Formula, Space group, System, Theory, Result
Sc2ZrGaN, "P4/mmm, No. 123", "neutral Zr vacancy (V_Zr), 30-atom host supercell", mBEEF, electronic DOS in a window of about ±0.4 eV centered on the Fermi energy 0.483 states/eV per atom
HgCN2 (mercury(II) cyanamide), "P2_1/c, No. 14", "Sb at the Hg position (Sb_Hg), substituted fraction x = 1/8", rVV10, a 5.426 Å; b-axis lattice constant 7.320 Å; unit cell dimension c 6.928 Å; atomic volume change ΔΩ/Ω0 -0.256 %